Simulation summary

We ran optB88-vdW on the neutral nitrogen vacancy in Nb₃N₂ (space group #167) (cell size N_atoms = 40) and found that its D(E) averaged from about 0.4 eV below to about 0.4 eV above EF is 0.460 states/eV per atom.

We ran DFT (r2SCAN) on a sodium atom occupying a zirconium lattice site in 1T-ZrTe₂ (1 of 9 replaced) (remark: doubtful: it includes the strain energy of another functional's geometry) and found that its energy of substitution is 3.00 eV.

When a (010)-oriented surface of Tl₅F₃Br₂ (space group #12) (8.6 Å thick film) is calculated with DFT (LDA), the calculated minimum vertical band gap is 2.759 eV.

When the (100) surface of GdAlO3 perovskite (space group Pnma) (5.3 Å film) is calculated with EV93, the largest local magnetic moment (spin contribution) is 6.750 μB.

When Ba₂SrSeO₆ (space group #225) is calculated with hybrid DFT (HSE06), the volume is 14.6 Å^3/atom.

We ran hybrid DFT (HSE06) on a cobalt atom occupying a platinum lattice site in LaPtCu₄ (space group #187) (1 of 6 replaced) and found that its D(E) averaged from about 0.4 eV below to about 0.4 eV above EF is 0.380 states/eV per atom.

We ran rev-vdW-DF2 on a (110)-oriented surface of SrMg₄ (space group #87) (15.2 Å thick film) and found that its E_vac − EF is 3.90 eV.

When a (100)-oriented film of MgAgCu₂ (thickness ≈ 10 Å, indexed as {110} in the underlying tetragonal cell) is calculated with SOGGA, the D(E) averaged from about 0.2 eV below to about 0.2 eV above EF is 0.428 states/eV per atom.

We ran SOGGA11 on neutral antisite cobalt on the silver sublattice (next to 6 Ag, 3 Co and 3 Cu) in Co₂Ag₂Cu (space group #160) (cell size N_atoms = 35) and found that its D(E) averaged from about 0.4 eV below to about 0.4 eV above EF is 1.072 states/eV per atom, its spin polarization around the Fermi energy is -69.42 %, its total magnetic moment per cell is 24.78 μB and its largest local magnetic moment (spin contribution) is 1.733 μB.

When a silicon atom occupying a tin lattice site in ZrNbSn (space group #139) (1 of 10 replaced) is calculated with OFR2, the D(E) averaged from about 0.4 eV below to about 0.4 eV above EF is 0.605 states/eV per atom.

When Sc4Rh8Zn2InGe (space group C2/m) is calculated with DFT (r2SCAN), the density is 9.047 g/cm³, the mean nearest-neighbour distance is 2.655 angstrom, the lattice parameter a is 14.62 angstrom, the length of lattice vector b is 4.405 angstrom, the cell length c is 7.643 angstrom and the interaxial angle β in the conventional cell is 99.88 °.

When a lutetium atom occupying a gold lattice site in A15 V₃Au (25% Lu substitution) is calculated with PBEsol+DMFT, the largest local d moment surviving at long times in the paramagnet is 0.451 μB and the maximum equal-time d-shell moment is 1.998 μB.

When a freestanding sheet of Sc₂O₂ClBr (space group #25) (2-layer) is calculated with HISS (remark: doubtful), the E_vac − E_VBM is 8.68 eV.

We ran HISS on a (110)-oriented surface of Mg₅Pd₄Ni (space group #123) (8.5 Å thick film) (remark: doubtful: it includes the strain energy of another functional's geometry) and found that its surface energy γ is 1.18 J/m².

We ran DFT (r2SCAN) on Zr₃W₂ (space group #69) and found that its volume is 19.8 Å^3/atom.

We ran hybrid DFT (HSE06) on Hf₂Zr₃Sb₃ (space group #193) and found that its D(E) averaged from about 0.4 eV below to about 0.4 eV above EF is 0.693 states/eV per atom.